{"formula": "Ta in place of one Ti atom 4.7 Å below the Si-terminated C54-TiSi2(111) surface", "case": "axes a < b < c", "xc": "rev-vdW-DF2", "remark": "the clean surface is partly reconstructed", "Ta height above the topmost atoms of the clean surface [Å]": -4.69, "deviation of the tantalum atom from the regular lattice position [Å]": 0.01, "shortest Ta–Si distance [Å]": 2.58, "Ta Bader charge [e]": 0.74, "maximum host-atom displacement Δr_max [Å]": 0.05}
{"formula": "gaseous SrI2", "case": "name: strontium diiodide", "xc": "ωB97M-V without VV10//ωB97X-D3(BJ)", "remark": "not checked against measurements", "mean electronic polarisability at zero frequency [Å3]": 16.3}
{"formula": "cubic rocksalt (B1) GaN with 50% lutetium substitution on the cation sublattice", "case": "relaxed lattice parameters and positions (zero stress), one Ga24Lu24N48 SQS, no configurational averaging", "xc": "HSE06 on r²SCAN+rVV10 geometries", "remark": "the same calculation in r2SCAN+rVV10 missed its lab check", "energy relative to the wurtzite phase [meV per formula unit]": 286.6}
{"formula": "O out-diffusion at Al-terminated Al3Ta(110)", "case": "adsorbed oxygen at 10.0 atoms per nm² (7 per cell), only the most loosely bound atom below the surface, moving from its most favorable site between 2.15 and 5 Å deep to the most favorable one at most 2.15 Å deep", "xc": "rev-vdW-DF2 + harmonic transition-state theory", "remark": "not checked against measurements", "decimal logarithm of the rate constant k in reciprocal seconds at 200 °C": 10.6, "decimal logarithm of the rate constant k in reciprocal seconds at 300 °C": 11.0, "decimal logarithm of the rate constant k in reciprocal seconds at 400 °C": 11.2}